{"formula": "Os₂Hf", "sg": "No. 194", "xc": "r²SCAN", "current spin polarisation (positive for majority spin) [%]": 0.00, "ħω_p (minimum over directions) [eV]": 2.54, "maximum directional plasma frequency ω_p,max [eV]": 3.63, "product of bulk resistivity and electron mean free path [10⁻¹⁶ Ω m²]": 16.1, "ρλ figure of merit along the optimum axis [10⁻¹⁶ Ω m²]": 11.2, "product of bulk resistivity and mean free path along the least favourable axis [10⁻¹⁶ Ω m²]": 20.7}